[r2SCAN] Rh2Ir3Pt2 in Cmmm: heat of formation = 0.04 eV/atom
[r2SCAN] Fe14CoNi in Cmmm: heat of formation = -0.06 eV/atom
[r2SCAN] Sr4RhAg2 in C2/m, monoclinic: heat of formation = -0.21 eV/atom
[r2SCAN] Sc5Zn2Sb in I4/mcm, tetragonal: heat of formation = -0.54 eV/atom
[r2SCAN+rVV10] Cs3Zr2Cl9 in P6_3/mmc, hexagonal: heat of formation = -2.31 eV/atom
[r2SCAN+rVV10] Rb3KAg2P2 in Pm, monoclinic: heat of formation = -0.41 eV/atom
[r2SCAN] NaMgAl(SO4)3 in R3c, rhombohedral: heat of formation = -2.04 eV/atom
[r2SCAN+rVV10] In2AlCrTe6 in C2/c, monoclinic: heat of formation = -0.38 eV/atom
[r2SCAN+U] RbVF4·2H2O in C2/c: heat of formation = -2.17 eV/atom
[r2SCAN] Ca2PdAuP2 in P-6m2, hexagonal: heat of formation = -1.08 eV/atom
[r2SCAN+rVV10] C15H13MnN2O4 in P-1: heat of formation = -0.21 eV/atom
[r2SCAN+rVV10] Y2InAs in R-3m: heat of formation = -1.12 eV/atom
[r2SCAN] LuBiRu2O7 in Imma, orthorhombic: heat of formation = -1.82 eV/atom
[r2SCAN] Sc10B2Br15 in P-1, triclinic: heat of formation = -1.66 eV/atom
[r2SCAN] Mg3MnS4 in P-43m, cubic: heat of formation = -1.50 eV/atom
[r2SCAN] NaSr2CmTi4O12 in P-42m, tetragonal: heat of formation = -3.33 eV/atom
[r2SCAN+rVV10] Ba2Eu2BiSbO in I4mm, tetragonal: heat of formation = -1.84 eV/atom
[r2SCAN] Mg4Pd2In5 in P2/m, monoclinic: heat of formation = -0.35 eV/atom
[r2SCAN] LaPtAu in Imm2: heat of formation = -0.99 eV/atom
[r2SCAN+rVV10] La6As3PS2 in C2/m, monoclinic: heat of formation = -2.08 eV/atom
[r2SCAN+rVV10] C11H17ClO3Pd in P-1, triclinic: heat of formation = -0.29 eV/atom
[r2SCAN] Pd3Se2 in Cmcm: heat of formation = -0.25 eV/atom
[r2SCAN+U+rVV10] CH2CoO3 in R-3: heat of formation = -1.09 eV/atom
[r2SCAN+rVV10] Rb2LiRuCl6 in P-3m1, trigonal: heat of formation = -1.73 eV/atom